First-principles data

rev-vdW-DF2 gives H on tetragonal WSi$_2$(112), Si-terminated and precovered with 7.2 H adatoms/nm² (A = 1.24 nm²) (remark: the layer rearranges into a higher form than its reference, and a lower one may exist) a shortest bond from adsorbate H to surface Si of 1.50 Å. rev-vdW-DF2 gives atomic H adsorbed on Si-terminated C54-TiSi2(111) precovered with 3.9 (Cp) per nm² (A = 1.82 nm²) (remark: the layer has a lower arrangement that the search missed) a shortest bond from adsorbate H to surface Si of 1.59 Å and a shortest bond from adsorbate H to surface Ti of 1.95 Å. rev-vdW-DF2 gives H* on Ni-terminated delta-Ni$_2$Si(100), axes b < a < c, pre-covered by 13.4 Si*/nm² (A = 1.05 nm²) (remark: the surface itself rearranges) a shortest bond from adsorbate H to surface Si of 1.50 Å.